DFT results

Compound, Symmetry, Method, Reflectivity (450 nm) [%], Reflectivity (550 nm) [%], Reflectivity (633 nm) [%], Reflectivity (650 nm) [%]
La6PSe2S3, C2/m, r²SCAN+rVV10, 20, 10, 28, 36
orthorhombic CaAu10Al2, Fmmm, r²SCAN, 64, 74, 74, 74